Simulation summary

1. BaSrCaMgSi2O8 (space group P3m1), holes: r2SCAN + SOC Seebeck coefficient at 300 K (doping 1e+18 per cm³) 782 μV/K, Seebeck coefficient at 300 K (doping 1e+19 per cm³) 584 μV/K, Seebeck coefficient at 300 K (doping 1e+20 per cm³) 387 μV/K, Seebeck coefficient at 300 K (doping 1e+21 per cm³) 193 μV/K
2. CaIn2As2 (space group R-3m), at 300 K: r2SCAN+rVV10 frequency below which heat is carried (50%) 46 cm-1, frequency below which heat is carried (90%) 116 cm-1
3. Mg₃AsN (space group #127), negative charge carriers (e⁻): HSE06 + SOC highest power factor over relaxation time (300 K) 12 ×10¹⁰ W/(m K² s), highest power factor over relaxation time (600 K) 38 ×10¹⁰ W/(m K² s), highest power factor over relaxation time (900 K) 73 ×10¹⁰ W/(m K² s)
4. post-perovskite CaIrO₃, Ir 4f core-level photoemission, reference: iridium, in space group 225: DFT-r2SCAN binding energy from the Fermi level 61.06 eV, binding energy shift 0.26 eV, initial state part of the shift 0.31 eV, screening part of the shift -0.04 eV
5. RbBe2P3O10 (space group C2/c), at 300 K: DFT-r2SCAN lattice thermal conductivity 2.4 W/(m K), isotopically pure lattice thermal conductivity 2.4 W/(m K), lattice thermal conductivity in 100 nm grains 2.1 W/(m K), lattice thermal diffusivity 1.3 mm²/s, isochoric heat capacity 1.87 MJ/(m³ K), heat capacity weighted anharmonic linewidth percent of frequency 1.8
6. Ag2CdSiS4 (space group I-42m): r2SCAN + SOC undoped Seebeck coefficient (a, 900 K) -512 μV/K, undoped Seebeck coefficient (c, 900 K) -759 μV/K
7. BaCu₂Se₂ (space group #139), negative charge carriers (e⁻): HSE06 + SOC Seebeck coefficient at 900 K (doping 1e+18 per cm³) -582 μV/K, Seebeck coefficient at 900 K (doping 1e+19 per cm³) -388 μV/K, Seebeck coefficient at 900 K (doping 1e+20 per cm³) -196 μV/K, Seebeck coefficient at 900 K (doping 1e+21 per cm³) -69 μV/K
8. Zn₂SnSiN₄ (space group #82), holes: r2SCAN + SOC highest power factor over relaxation time (300 K) 40 ×10¹⁰ W/(m K² s), highest power factor over relaxation time (600 K) 76 ×10¹⁰ W/(m K² s), highest power factor over relaxation time (900 K) 88 ×10¹⁰ W/(m K² s)
9. CoU₂O₆ (space group #150): r2SCAN+U mean on site force constant (Co) 148 N/m, mean on site force constant (U) 424 N/m, mean on site force constant (O) 146 N/m
10. KNaSiF₆ (space group #62): DFT-r2SCAN (remark: has imaginary modes) most imaginary phonon frequency -53 cm-1, highest phonon frequency 826 cm-1, highest longitudinal phonon frequency at gamma 826 cm-1
11. ZnTa2O6 (space group Pbcn): DFT-r2SCAN mean linear thermal expansion (100 K) 3.1 ppm/K, mean linear thermal expansion (200 K) 5.0 ppm/K, mean linear thermal expansion (300 K) 6.1 ppm/K, mean linear thermal expansion (400 K) 6.7 ppm/K, mean linear thermal expansion (500 K) 7.0 ppm/K, mean linear thermal expansion (700 K) 7.4 ppm/K
12. Sr3CuFe2O8 (space group Pmm2), at 300 K: r2SCAN+U median free path (heat carriers) 1.9 nm, median speed (heat carriers) 3.1 km/s, median lifetime (heat carriers) 0.65 ps